DFT results

Task: estimate the DFT-r2SCAN result for trigonal Ga₄In₂PSb₅ in P3m1, trigonal (remark: without LO-TO splitting).
Answer: highest zone-center phonon frequency 342 cm-1

Q: What does MACE-MPA-0 (machine-learned potential) give for TaPd5 in Cmmm (+2.4% biaxial strain in the (010) plane) (remark: without LO-TO splitting)?
A: The highest zone-center phonon frequency is 194 cm-1.

Task: estimate the HSE06+D3 result for Hg2Br3I in Cm (at 1 GPa) (remark: without LO-TO splitting).
Answer: highest zone-center phonon frequency 243 cm-1

Q: What does DFT-r2SCAN give for La3CoSn in Pm-3m (-0.8% biaxial strain in the (111) plane) (remark: without LO-TO splitting)?
A: The highest zone-center phonon frequency is 127 cm-1.

Task: estimate the DFT-HSE06 result for IrPS in P213 (+2.4% uniaxial strain along [001]) (remark: without LO-TO splitting).
Answer: highest zone-center phonon frequency 486 cm-1

Q: What does HSEsol give for tetragonal AgAuSn₂ in P4/mmm, tetragonal (remark: without LO-TO splitting)?
A: The highest zone-center phonon frequency is 104 cm-1.

Q: What does rVV10 give for trigonal Hf₂ZrSe₂Te₄ in P3m1, trigonal ([112̄0] axis strained uniaxially by +0.8%) (remark: without LO-TO splitting)?
A: The highest zone-center phonon frequency is 220 cm-1.

Q: What does DFT-PBEsol give for HfTaNbIr in F-43m (remark: without LO-TO splitting)?
A: The highest zone-center phonon frequency is 209 cm-1.